According to DFT-r2SCAN, a regular C-C bond with added H and OH near the interface of SiO2 on the polar faces of 4H-SiC (model 4) (1.1 Å deep in 4H-SiC, interface 1, Si-face (0001) 4H-SiC/SiO₂) (remark: one site in one model; a lower structure may be missing; the defect moves or rebonds away from this site; a nearby site is lower; a lower state of another sort isn't counted; its depth differs with its charge; the same calculation in HSE06 missed its lab check) has an E(+2/+1) − E_V in terms of the 4H-SiC valence band edge of 0.54 eV.